First-principles data

Within r²SCAN, the recoil ejection of Cl from the surface of rearranged form of amorphous InGaZnO4 with OH, then modified (added HCl: 0.9 per nm²) (kick along the outward normal to the Cl atom, which has 1 Cl-In bond to the surface and is outermost, 1.16 nm² cell at 0 K) (remark: a learned potential made the glass) is found to have a pre-recoil Cl–In bond distance between the kicked species and the surface of 2.41 Å, a q(Cl) of the kicked atom (Bader partitioning, before recoil) of -0.66 e and a mean Bader charge ⟨q_In⟩ of its bonding partners before the recoil of 1.89 e.